Within r2SCAN+rVV10, rhombohedral Rb4Ce3HfSe8 in R-3m is found to have a saturation magnetisation μ_0M_s of 0.090 T and a spin polarization ratio at the Fermi level of 76 %.

tetragonal FeNi6Au in P4/mmm was studied in DFT (r2SCAN), where its saturation magnetisation μ_0M_s equals 0.91 T and its spin polarization ratio at the Fermi level equals -59 %.

rhombohedral Mg2UMoO6 in R3 was studied in r2SCAN+U, where its saturation magnetisation μ_0M_s equals 0.39 T.

orthorhombic Ti2TaSb in Ama2 was studied in DFT (r2SCAN), where its saturation magnetisation μ_0M_s equals 0.27 T and its spin polarization ratio at the Fermi level equals -33 %.